DFT results

- NaSeO2F [P21/m]: vdW-DF-cx mean electron effective mass 2.12 electron masses
- zinc blende SiSn, -0.75% isotropic strain within the (111) plane: PBEsol+SOC mean electron effective mass 0.13 electron masses
- open-framework silicon (Si24), ε = +1.6% along [001], all other strain components zero: MS0 mean electron effective mass 0.32 electron masses [experiment: unstrained Si (phase not stated): electron mass = 0.19 m_e (smallest effective mass)]
- CSe₂ (carbon diselenide) [P4₂/mnm], under 2 GPa pressure: r²SCAN (remark: doubtful) mean electron effective mass 0.78 electron masses
- N₂S₇ [P1̄]: rev-vdW-DF2 (remark: doubtful) mean electron effective mass 1.17 electron masses
- BaTeF₆ [C2]: GGA-PBEsol (remark: doubtful) mean electron effective mass 3.95 electron masses
- Cs₃NaS₄ [Immm]: AM05 mean electron effective mass 0.56 electron masses
- C10H22MnN4O16P4 [P-1], at 7.5 GPa: HSE (remark: doubtful) mean electron effective mass 7.89 electron masses
- HCl (hydrogen chloride) [Pnma], under 6 GPa pressure: r2SCAN+D3(BJ) mean electron effective mass 0.56 electron masses
- ZnYGaSe₂Te₂ [C2]: TASK mean electron effective mass 0.49 electron masses
- monoclinic benzene (C6H6) [P21/c], at 4 GPa: rVV10 mean electron effective mass 1.04 electron masses
- C₂₀F₁₈ [C2]: r2SCAN+D3(BJ) (remark: doubtful) mean electron effective mass 8.50 electron masses
- Cs₂Ca₂H₂Cl₃F [Cmme]: TM mean electron effective mass 0.59 electron masses
- BaFeSeO₆ [P312]: r²SCAN (remark: doubtful) mean electron effective mass 5.48 electron masses
- LiAuH₂S₂ [Pm], under 9 GPa pressure: r²SCAN (remark: doubtful) mean electron effective mass 0.40 electron masses
- C₂HgN₂Se₂ [P2₁/c]: rVV10 mean electron effective mass 0.98 electron masses